Simulation summary

[r²SCAN] in-film As-on-Si substitution with 4 Ti and 3 Si neighbours at the a-Ti₀.₅₀Si₀.₅₀-on-Si contact (site 11, wide sample 5): volume added by the dopant = 3.76 Å³, energy left once the dopant is taken out = 0.00017 eV, volume change left once the dopant is taken out, in size = 0.35 Å³